Calculated properties

formula	space group	functional	remark	energy of mixing from LaAuAsH and LaAuPH in the P3m1 structure [meV/atom]
La3Au3As2PH3	R3	PBE0	doubtful: it includes the strain energy of another functional's geometry	-2.286